Computed values

Compound & Space group & System & Functional & Remark & Result \\
\hline
ZnGaInO₄ & P2/m, No. 10 & Sn-O pair (Sn_{Ga}–Oᵢ), Ga and Zn ordered in rows, charge 0, spin 1/2, about C1 symmetry, nucleus: O with 1 Ga at 1.84 Å, 2 Zn at 2.14 to 2.15 Å and 1 In at 2.38 Å, with the most spin & HSE06 & this charge is never the stable one & ¹⁷O isotropic hyperfine coupling constant -73.6 MHz; ¹⁷O dipolar hyperfine coupling T (A∥ = a_iso + 2T) -87.0 MHz; electric quadrupole interaction constant eQV_zz/h of O-17 -7.75 MHz; quadrupole asymmetry parameter 0.33; Voronoi spin population of the atom 0.519 electrons; net s-electron spin within the atom's projector augmented-wave sphere 0.013 electrons \\
sapphire (Al₂O₃) & - & As dopant on an Al site (As_{Al}), charge -3, spin 1/2, about C1 symmetry, nucleus: O with 3 Al at 1.77 to 1.91 Å and 1 As at 2.01 Å, 2.01 Å from the atom with the most spin & DD-PBE0 on HSE06 geometries & this charge is never the stable one & ¹⁷O isotropic hyperfine coupling constant -26.8 MHz; ¹⁷O dipolar hyperfine coupling T (A∥ = a_iso + 2T) -7.96 MHz; electric quadrupole interaction constant eQV_zz/h of O-17 -1.87 MHz; Voronoi spin population of the atom 0.054 electrons \\
MgO & Fm-3m, No. 225 & P dopant on an O site (P_{O}), charge +1, spin 1, about D3d symmetry, nucleus: O with 6 Mg at 2.10 to 2.16 Å, 2.96 Å from the atom with the most spin, mean of 6 alike & HSE06 & - & ¹⁷O isotropic hyperfine coupling constant -12.6 MHz; ¹⁷O dipolar hyperfine coupling T (A∥ = a_iso + 2T) -6.36 MHz; electric quadrupole interaction constant eQV_zz/h of O-17 0.94 MHz; quadrupole asymmetry parameter 0.57; Voronoi spin population of the atom 0.076 electrons; net s-electron spin within the atom's projector augmented-wave sphere 0.004 electrons \\
monoclinic HfO₂ & P2₁/c, No. 14 & C-C pair (C_{O}–C_{O}), charge +1, spin 1/2, on the O site with 3 Hf at a mean 2.08 Å and the O site with 3 Hf at a mean 2.08 Å, about C1 symmetry, nucleus: O with 4 Hf at 2.13 to 2.30 Å, 2.73 Å from the atom with the most spin & PBEsol on HSE06 geometries & - & ¹⁷O isotropic hyperfine coupling constant -5.60 MHz; ¹⁷O dipolar hyperfine coupling T (A∥ = a_iso + 2T) -2.18 MHz; electric quadrupole interaction constant eQV_zz/h of O-17 -0.84 MHz; Voronoi spin population of the atom 0.018 electrons \\
rutile TiO₂ & - & H-H pair (Hᵢ–Hᵢ), charge 0, spin 1, about C1 symmetry, nucleus: O with 3 Ti at 1.87 to 2.03 Å, 5.85 Å from the atom with the most spin & HSE06 & - & ¹⁷O isotropic hyperfine coupling constant 3.04 MHz; ¹⁷O dipolar hyperfine coupling T (A∥ = a_iso + 2T) -1.39 MHz; Voronoi spin population of the atom 0.015 electrons; net s-electron spin within the atom's projector augmented-wave sphere -0.001 electrons; PAW-sphere p spin population of the atom -0.008 electrons \\
beta-Ga2O3 & C2/m & Ge on Ga's site next to a vacancy of Ga, charge -1, spin 1/2, on the Ga site with 4 O at a mean 1.84 Å and the Ga site with 4 O at a mean 1.84 Å, about Cs symmetry, nucleus: O with 4 Ga at 1.87 to 2.12 Å, 2.56 Å from the atom with the most spin, mean of 2 alike & r²SCAN on HSE06 geometries & this charge is never the stable one; in a test radical the isotropic part was over 25% off the all-electron value & ¹⁷O isotropic hyperfine coupling constant -6.94 MHz; ¹⁷O dipolar hyperfine coupling T (A∥ = a_iso + 2T) -8.40 MHz \\
α-quartz GeO₂ & P3₁21, No. 152 & Ge vacancy (V_{Ge}), charge -1, spin 1/2, about C1 symmetry, nucleus: O with 1 O at 1.45 Å and 1 Ge at 1.81 Å, part of the defect, 2.9 Å from the atom with the most spin & PBEsol on HSE06 geometries & this charge is never the stable one; another electronic state than HSE06's & ¹⁷O isotropic hyperfine coupling constant -8.34 MHz; ¹⁷O dipolar hyperfine coupling T (A∥ = a_iso + 2T) -15.9 MHz; electric quadrupole interaction constant eQV_zz/h of O-17 -16.7 MHz; Voronoi spin population of the atom 0.091 electrons \\
quartz (SiO₂) & P3₂21, No. 154 & As-vacancy pair (As_{Si}–V_{O}), charge 0, spin 1/2, about C1 symmetry, nucleus: O with 1 Si at 1.60 Å and 1 As at 1.78 Å, 4.56 Å from the atom with the most spin & DD-PBE0 on HSE06 geometries & - & ¹⁷O isotropic hyperfine coupling constant -98.2 MHz; ¹⁷O dipolar hyperfine coupling T (A∥ = a_iso + 2T) -12.0 MHz; electric quadrupole interaction constant eQV_zz/h of O-17 -6.85 MHz; Voronoi spin population of the atom 0.074 electrons \\
rutile SnO₂ & - & F-vacancy pair (F_{O}–V_{Sn}), charge -2, spin 1/2, about C1 symmetry, nucleus: O with 3 Sn at 2.07 to 2.08 Å, 2.63 Å from the atom with the most spin & PBEsol on HSE06 geometries & - & ¹⁷O isotropic hyperfine coupling constant -8.11 MHz; ¹⁷O dipolar hyperfine coupling T (A∥ = a_iso + 2T) -16.5 MHz; electric quadrupole interaction constant eQV_zz/h of O-17 5.00 MHz; Voronoi spin population of the atom 0.101 electrons \\
cubic Y₂O₃ & - & native O interstitial (Oᵢ), charge +1, spin 1/2, about C1 symmetry, nucleus: O with 1 O at 1.32 Å and 3 Y at 2.31 to 2.60 Å, 1.32 Å from the atom with the most spin & PBEsol on HSE06 geometries & - & ¹⁷O isotropic hyperfine coupling constant -12.1 MHz; ¹⁷O dipolar hyperfine coupling T (A∥ = a_iso + 2T) -56.2 MHz; Voronoi spin population of the atom 0.330 electrons \\
monoclinic ZrO₂ & - & Sn dopant on a Zr site (Sn_{Zr}), charge +1, spin 1/2, about C1 symmetry, nucleus: O with 2 Zr at 2.07 to 2.10 Å and 1 Sn at 2.11 Å, 2.71 Å from the atom with the most spin & PBEsol on HSE06 geometries & - & ¹⁷O isotropic hyperfine coupling constant -3.44 MHz; ¹⁷O dipolar hyperfine coupling T (A∥ = a_iso + 2T) -11.1 MHz; electric quadrupole interaction constant eQV_zz/h of O-17 -1.13 MHz; Voronoi spin population of the atom 0.070 electrons \\
tetragonal SrTiO3 & I4/mcm & vacancy of Sr next to interstitial H, charge 0, spin 1/2, about C1 symmetry, nucleus: O with 2 Ti at 1.88 to 1.98 Å and 3 Sr at 2.61 to 2.78 Å, 2.77 Å from the atom with the most spin & HSE06 & this charge is never the stable one; some of the distortion may be the host's own & ¹⁷O isotropic hyperfine coupling constant -5.87 MHz; ¹⁷O dipolar hyperfine coupling T (A∥ = a_iso + 2T) -5.85 MHz; Voronoi spin population of the atom 0.033 electrons; net s-electron spin within the atom's projector augmented-wave sphere 0.001 electrons; PAW-sphere p spin population of the atom 0.030 electrons \\
wurtzite ZnO & - & Cu-vacancy pair (Cu_{Zn}–V_{Zn}), charge +1, spin 2, about C1 symmetry, nucleus: O with 3 Zn at 2.01 Å, 5.11 Å from the atom with the most spin & HSE06 & the ground state is unsure; sensitive to the k-mesh & ¹⁷O isotropic hyperfine coupling constant -13.7 MHz; ¹⁷O dipolar hyperfine coupling T (A∥ = a_iso + 2T) -31.6 MHz; electric quadrupole interaction constant eQV_zz/h of O-17 -13.3 MHz; quadrupole asymmetry parameter 0.01; Voronoi spin population of the atom 0.854 electrons; net s-electron spin within the atom's projector augmented-wave sphere 0.013 electrons \\
hafnon (HfSiO₄) & - & vacancy-H pair (V_{Hf}–Hᵢ), charge 0, spin 1/2, about C1 symmetry, nucleus: O with 1 Si at 1.70 Å and 1 Hf at 2.40 Å, with the most spin & DD-PBE0 on HSE06 geometries & this charge is never the stable one & ¹⁷O isotropic hyperfine coupling constant -41.9 MHz; ¹⁷O dipolar hyperfine coupling T (A∥ = a_iso + 2T) -132 MHz; electric quadrupole interaction constant eQV_zz/h of O-17 -15.0 MHz; Voronoi spin population of the atom 0.899 electrons \\
HfZrO4 & Pc & C on O's site next to a vacancy of O, polar orthorhombic phase, Hf and Zr in alternate (001) planes, charge +1, spin 1/2, on the O site with 2 Hf and 2 Zr at a mean 2.19 Å and the O site with 2 Hf and 2 Zr at a mean 2.19 Å, about C1 symmetry, nucleus: O with 2 Hf at 2.03 to 2.21 Å and 1 Zr at 2.11 Å, 2.53 Å from the atom with the most spin & r²SCAN on HSE06 geometries & this charge is never the stable one; in a test radical the isotropic part was over 25% off the all-electron value & ¹⁷O isotropic hyperfine coupling constant -41.8 MHz; ¹⁷O dipolar hyperfine coupling T (A∥ = a_iso + 2T) -12.2 MHz \\
diamond cubic Si & Fd-3m, No. 227 & Au-O pair (Au_{Si}–Oᵢ), charge 0, spin 1/2, about Cs symmetry, nucleus: O with 2 Si at 1.62 to 1.63 Å, part of the defect, 3.79 Å from the atom with the most spin & HSE06 & - & ¹⁷O isotropic hyperfine coupling constant 1.08 MHz; ¹⁷O dipolar hyperfine coupling T (A∥ = a_iso + 2T) 0.08 MHz; electric quadrupole interaction constant eQV_zz/h of O-17 -5.33 MHz; quadrupole asymmetry parameter 0.39; Voronoi spin population of the atom 0.004 electrons \\